DFT results

## VNbO₂Se₂ (Cmmm, No. 65)
DFT (PBEsol) results
atomic volume: 15.3 Å^3/atom